Crystal & Symmetry & Case & Method & Result \\
\hline
SrScP & - & (100) surface slab, approximately 10 Å thick, indexed in the unit cell of the ordered structure & DFT-HSE06 & calculated band gap Eg 0.00 eV \\
rhombohedral Pb4CdS3Se2 (11-20) surface & R3m & slab thickness = 8.3 Å & DFT-HSE06 & calculated lowest direct band-gap energy E_dir 2.287 eV \\